{"compound": "Cu2(OH)3Cl", "space_group": "Pnma", "method": "DFT (r2SCAN)", "net moment [μB/atom]": 0.00}
{"compound": "HfZr2RhAu2Al3", "space_group": "Amm2", "method": "DFT (r2SCAN)", "elastic constant (C44) [GPa]": 67.6, "elastic constant (C55) [GPa]": 98.1, "elastic constant (C66) [GPa]": 99.7}